First-principles data

Crystal & Space group & System & Method & Remark & Result \\
\hline
Cs$_{2}$ScI$_{5}$ & P4/mmm & - & DFT (PBEsol) & doubtful & average electron effective mass 2.28 m_0 \\
Cu$_{4}$Ag$_{3}$In$_{3}$Sn$_{2}$ & R3m & - & PET-OMat-S (machine-learned potential) & - & V/N 20.5 Å^3/atom \\
Zr4MoN4 & I4/m & -1.5% biaxial strain in the (001) plane & r2SCAN meta-GGA & - & V/N 12.4 Å^3/atom \\
Se$_{3}$S$_{2}$ & Cc & - & MS-PBEl & - & average electron effective mass 0.81 m_0 \\
wurtz-stannite MgCu$_{2}$SiSe$_{4}$ & - & ε$_{biax}$ = +4.5% in the (010) plane & r2SCAN meta-GGA & - & reciprocal of the direction-averaged inverse hole effective mass 0.769 m_0; avg. in-plane stress (+ = tension) 4.744 GPa \\
C6N6O3 & P21 & - & HSE06+D3 & - & calculated energy band gap 3.89 eV \\
RuPd$_{3}$Ge$_{2}$Si$_{2}$ & P4mm & - & DFT (PBEsol) & - & ρ$_{calc}$ 8.967 g/cm³; mean nearest-neighbour (NN) spacing 2.481 Å; unit-cell edge length a 3.343 Å; unit-cell edge length c 10.30 Å; average distance from the Ru site to its 10 nearest neighbors 2.689 Å \\
LiICl$_{2}$ & P6$_{3}$/mmc & - & evGW@r2SCAN & - & calculated smallest direct gap 4.146 eV \\